Calculated properties

We ran r2SCAN on AlBiO6Rh in #163 and found that its Curie temperature is 119 K, its spin wave stiffness is 211 meV Å² and its exchange stiffness is 0.86 pJ/m.

We ran r2SCAN on Ca4LaZn5 in #123 and found that its Curie temperature is 23 K, its mean field temperature is 60 K and its Curie Weiss temperature is 60 K.

We ran r2SCAN on Al6Ga2Mn in #189 and found that its Curie temperature is 737 K, its mean field temperature is 906 K, its Curie Weiss temperature is 906 K and its magnon bandwidth is 313 meV.

When V6MnFe in Pm-3 is calculated with r2SCAN, the Curie temperature is 258 K and the magnon bandwidth is 298 meV.

When Ti3V in #225 is calculated with r2SCAN, the Curie temperature is 1120 K, the mean field temperature is 1500 K, the Curie Weiss temperature is -311 K and the magnon bandwidth is 317 meV.

When Co2NiSi2 in #51 is calculated with r2SCAN, the Curie temperature is 56 K, the mean field temperature is 65 K and the Curie Weiss temperature is 65 K.

When Fe2Sc3Zn in #123 is calculated with r2SCAN, the Curie temperature is 788 K.

When Ba2CrO6Y in #225 is calculated with r²SCAN+U, the Curie temperature is 66 K, the mean field temperature is 86 K, the Curie Weiss temperature is 86 K, the magnon bandwidth is 63 meV, the spin wave stiffness is 231 meV Å² and the exchange stiffness is 0.67 pJ/m.

When AgPt2Rh in #166 is calculated with r2SCAN, the Curie temperature is 246 K, the mean field temperature is 481 K and the magnon bandwidth is 653 meV.

When TiCr2Mn3 in P4/mmm is calculated with r2SCAN (remark: may be wrong, to judge by measurements), the Curie temperature is 2090 K, the mean field temperature is 2710 K, the Curie Weiss temperature is -3230 K, the magnon bandwidth is 649 meV, the spin wave stiffness is 3950 meV Å² and the exchange stiffness is 48 pJ/m.

We ran r2SCAN on ZnCoFe4O8 in R3m and found that its Curie temperature is 423 K, its spin wave stiffness is 345 meV Å² and its exchange stiffness is 6.5 pJ/m. Experimentally, Co0.5Zn0.5Fe2O4 (alloy, Fd-3m) has a Curie temperature of 543 K (ceramic).

We ran r2SCAN on La3Co2Sn7 in Cmmm and found that its Curie temperature is 74 K, its mean field temperature is 89 K, its Curie Weiss temperature is 89 K and its magnon bandwidth is 111 meV.

When AgBaSn in #194 is calculated with r2SCAN, the Curie temperature is 25 K, the mean field temperature is 27 K, the Curie Weiss temperature is 27 K and the magnon bandwidth is 69 meV.

When EuNb2V2O11 in R-3m is calculated with r²SCAN+U, the Curie temperature is 0.44 K, the mean field temperature is 0.61 K, the Curie Weiss temperature is 0.61 K, the magnon bandwidth is 0.064 meV, the spin wave stiffness is 0.28 meV Å² and the exchange stiffness is 0.00 pJ/m.

We ran r2SCAN on F6LiPt in #148 and found that its Curie temperature is 80 K, its mean field temperature is 104 K, its Curie Weiss temperature is 104 K, its magnon bandwidth is 76 meV, its spin wave stiffness is 207 meV Å² and its exchange stiffness is 0.86 pJ/m.

When Be2EuF8K2 in #166 is calculated with r²SCAN+U, the Curie temperature is 0.18 K, the mean field temperature is 0.28 K, the Curie Weiss temperature is 0.28 K and the magnon bandwidth is 0.031 meV.